DFT results

initially unpassivated silicon (111), 2×2 adatom model with rest atoms, after adsorbing 3.9 bromine atoms per nm², removal of one surface atom as SiBr4(g), 1.53 nm² cell by rev-vdW-DF2//r2SCAN+rVV10 (remark: not checked against measurements; an upper bound) => removal energy (at the easiest site found, with any ligands taken from the surface) 5.68 eV
Al5Mo [R-3c, #167], oxygen-vacancy pair (O_{i}–v_{Al}), vacancy on the 12c Al site, in a hole beside the vacant site by DFT-r2SCAN (remark: not checked against measurements) => formation energy relative to that of O's most stable site (extreme Al-rich limit, where a native defect costs no energy) 0.98 eV, formation energy relative to that of O's most stable site (extreme Mo-rich limit, where a native defect costs no energy) 0.43 eV, formation energy relative to that of O's most stable site (chemical potentials midway between their two extremes) 0.71 eV
B3-type GaN with cation-site occupancies of 16.7% Sr and 16.7% Ge, stress-free, one quasi-random Ga32Sr8Ge8N48 cell by DFT-PBEsol (remark: not checked against measurements) => lattice constant a 4.654 Å
AlCl3* on acac-precovered Al-terminated RuAl(100) (2.5 acac per nm²), 1.61 nm² cell, acac: acetylacetonate by rev-vdW-DF2 (remark: this method missed its lab check on clean surfaces; the clean surface's cell may differ in width; it binds differently on the clean surface) => change in adsorption energy from the clean surface (positive if weaker) -0.22 eV